Calculated properties

Calculations on AlNi2Si3 in Pn-3m, no. 224 with PBE yield a heat of formation of -0.45 eV atom⁻¹.
Calculations on KMgNiF7 in C2/m with r2SCAN yield a heat of formation of -2.61 eV atom⁻¹.
Calculations on CoOsO4 in I-4 with PBE yield a heat of formation of -0.83 eV atom⁻¹.
Calculations on BeLi4N2 in R-3m, no. 166 with r2SCAN yield a heat of formation of -0.70 eV atom⁻¹.